Formula; Space group; Case; Theory; Remark; Result
Al2 Ga1 Zr1; P4/mmm, tetragonal; neutral Al vacancy, pure-element reservoirs, 32-atom supercell; r2SCAN; doubtful; E_form 0.47 eV
C4 Ta1 Ti4 V3; R3m, rhombohedral; neutral C vacancy (next to 3 Ti and 3 V), cell size N_atoms = 24; r2SCAN; -; "mean radial shift ⟨Δr⟩ of the defect's first neighbours (negative if inward) 0.033 angstrom; max. displacement of host atoms 0.104 angstrom"
Al1 Co1 Nb2 Ru1; C2/c, monoclinic; -; HLE17; -; electronic density of states near the Fermi level (within about 0.4 eV) 0.937 states/eV per atom
In3GaN4; P3m1; Si substituting for N (site 2 of 4), 1 in 16; MACE-MPA-0+D3(BJ) (machine-learned potential); -; energy of substitution 2.60 eV
Cd2 S2 Te1 Zn1; Imm2, orthorhombic; (100) surface, film thickness 4.1 Å; HSE06; -; electron affinity χ 3.22 eV
Nb1 O4 V1; P2/c, monoclinic; F at the O position (next to 2 Nb and 1 V), 1 out of 16; PBEsol; -; energy of substitution -0.08 eV
Al3 In4 Sb7; Cm, monoclinic; neutral O interstitial defect, pure-element reservoirs, 42-atom supercell; SCAN+rVV10; doubtful: it includes the strain energy of another functional's geometry; E_form -2.47 eV
Ge2 W1; Pnma, orthorhombic; -; r2SCAN; -; heat of formation 0.06 eV atom⁻¹
Ba1 Rh2 Zn1; R3m, rhombohedral; (11-20) surface, film thickness 8.7 Å; PBEsol; -; electronic density of states near the Fermi level (within about 0.2 eV) 1.017 states/eV per atom
Ag1 Ba5 Zn4; P4/mmm, tetragonal; (110) surface, film thickness 11.3 Å; HSEsol; -; electronic density of states near the Fermi level (within about 0.2 eV) 0.870 states/eV per atom
S4 Sn1 V1; C2/m, monoclinic; 2D slab, 2 ML; r2SCAN+D3(BJ); -; work function 6.31 eV
Ga1 O2 Pd1; R-3m, rhombohedral; (11-20) surface, film thickness 8.8 Å; vdW-DF3-opt2; -; theoretical Eg 0.00 eV
orthorhombic SiS2; -; Cu at the Si position, 1 out of 12; r2SCANh; -; "theoretical largest energy gap near the Fermi level 2.667 eV; net spin magnetic moment per cell 1 μB; maximum site-projected spin moment 0.183 μB"
Rh1 Sr1 Zn1; -; (100) surface slab, ~9 Å thick, indexed on the ordered crystal's axes, outermost Rh replaced by Cu; rVV10; doubtful; electronic density of states near the Fermi level (within about 0.2 eV) 0.658 states/eV per atom
P2 Sb1 Sn4; R-3m, rhombohedral; Al at the Sn position (6-fold site), 1 out of 16; HSE06; -; electronic density of states near the Fermi level (within about 0.4 eV) 0.307 states/eV per atom
H6 Rb3 Rh1; Fm-3m, cubic; (110) surface, film thickness 9.1 Å; r2SCAN; -; IP 3.82 eV